At the r²SCAN level, LaIrGe2Sn [No. 107] (remark: without LO-TO splitting) shows a highest phonon wavenumber at q = 0 (without LO–TO splitting) of 242 cm⁻¹.
According to SCAN, D022 TaAl3 ((001) biaxial strain, ε = -1%) has a density of electronic states g(E) within roughly 0.2 eV on either side of the Fermi level of 0.152 states/eV per atom, a mean Fermi velocity ⟨vF⟩ of 3.507 10⁵ m/s, a strain energy per atom of 3.341 meV per atom and a half-trace of the in-plane stress tensor (compression negative) of -3.570 GPa.
At the PET-OMat-S (machine-learned potential) level, NiAu2In [No. 123] shows a V/N of 16.9 Å3/atom.
At the r²SCAN level, K2AcScSe4 [P2/m] shows a lattice parameter a of 7.461 Å, a length of lattice vector b of 4.296 Å, a c lattice constant of 8.018 Å, a density of 4.523 g/cm^3, an average nearest-neighbor distance of 2.971 Å and an interaxial angle β in the conventional cell of 107.9 degrees.
According to LDA, Sc2AuIn [No. 123] (at a pressure of 0.5 GPa) (remark: doubtful) has a mean Fermi velocity ⟨vF⟩ of 3.215 10⁵ m/s.
At the r²SCAN level, Y4Ti4Ga3Ge [No. 107] (fixed Y4Ti4Si3Ge cell) (remark: without LO-TO splitting) shows a highest phonon wavenumber at q = 0 (without LO–TO splitting) of 272 cm⁻¹.
According to B3LYP+SOC, Sr3Se2Te [No. 164] has a calculated energy band gap of 2.73 eV.
At the GGA-PBEsol level, ordered Mg0.5Cd0.25Zn0.25S [No. 160] shows a wavenumber of the lowest-lying optical phonon at the Brillouin zone centre (negative if imaginary) of 36.87 cm⁻¹, an ε∞ (isotropic average) of 5.098 and a long-wavelength refractive index n∞ averaged over polarisation directions of 2.258.